First-principles data

Rb2(C6HO4Cl2)2(C6H2O4Cl2)·6H2O (P-1) by r2SCAN+rVV10 => elastic tensor component C24 2.5 GPa, elastic tensor component C25 -0.4 GPa, elastic tensor component C26 2.3 GPa, elastic tensor component C34 0.7 GPa, elastic tensor component C35 -0.7 GPa, elastic tensor component C36 1.3 GPa
CoIr7 (#225) by r2SCAN meta-GGA => elastic tensor component C11 567 GPa, elastic tensor component C12 240 GPa, elastic tensor component C44 254 GPa
Tl3MgNi2F9 (P-3m1) by HSE06 hybrid DFT => calculated energy band gap 4.66 eV
SrYCu2 (P4/mmm) by r2SCAN meta-GGA => avg. Bader charge (Sr) 1.22 e, avg. Bader charge (Y) 1.51 e, avg. Bader charge (Cu) -1.36 e
PdPtAuB (#160) by r2SCAN meta-GGA => Pd 4d partial density of states at the Fermi level per eV per Pd atom 0.22, Pt 5d partial density of states at the Fermi level per eV per Pt atom 0.13, Au 5d partial density of states at the Fermi level per eV per Au atom 0.088, B 2p partial density of states at the Fermi level per eV per B atom 0.24
Y5IrCu4 (#123) by r2SCAN meta-GGA => free-carrier plasma energy without interband screening 4.52 eV, lowest unscreened intraband plasma energy over electric-field directions 3.81 eV, lowest plasmon energy 12.08 eV, plasmonic quality factor −ε_1/ε_2 at 633 nm 0.35, solar absorptance of an opaque sample 39 %, luminous transmittance of a 10 nm thick film 47 %
ordered MnSe1.5S0.5 (#6) by r2SCAN+rVV10 => ρλ along the worst axis 49.3 ×10⁻¹⁶ Ω m², current spin polarization 85 %
CaPt4Sb2 (#136) by r2SCAN meta-GGA => ε_1 at 633 nm -1.0, ε″(633 nm) 15
BaLaFe2O6 (#123) by r2SCAN+U => volume 12.2 Å³ per atom
Na2LiGaP2 (#64) by r2SCAN meta-GGA => 4s orbital population per Ga atom (occupied states) 1.0, band center ε_4s − E_VBM of occupied Ga states -7.12 eV, 4p orbital population per Ga atom (occupied states) 2.0, 3p orbital population per P atom (occupied states) 4.3, band center ε_3p − E_VBM of occupied P states -1.94 eV
PdBr3F (#12) by r2SCAN meta-GGA => free-carrier plasma energy without interband screening 3.66 eV, lowest unscreened intraband plasma energy over electric-field directions 1.42 eV, lowest plasmon energy 5.89 eV, solar absorptance of an opaque sample 59 %, luminous transmittance of a 10 nm thick film 62 %, hyperbolic window width 0.91 eV
BaYAgTe2S (#63) by r2SCAN + SOC => SOC-induced valence-band spin splitting 0.00 meV, valence-band spin-splitting coefficient α 0.00 eV Å, magnitude of the conduction-band spin splitting 0.00 meV, SOC-induced spin-splitting parameter α (conduction band) 0.00 eV Å
Mg3Pd4Au (#47) by r2SCAN meta-GGA => bulk elastic modulus 122 GPa
KAgCrBr6 (#149) by r2SCAN+U+rVV10 => bromine electric field gradient (V_zz) -24.6 ×10²¹ V/m², η of the EFG at Br 0.57, absolute value of eQV_zz/h at the bromine nucleus 183 MHz, maximum bromine nuclear quadrupole resonance (NQR) frequency 96.5 MHz
BaPtCuAl (R3m) by r2SCAN meta-GGA => 3p orbital population per Al atom (occupied states) 2.6, centre of gravity of the occupied Al 3p states with respect to the Fermi energy -2.98 eV
Sr2AlSn2 (#72) by r2SCAN meta-GGA => calculated energy band gap 0.00 eV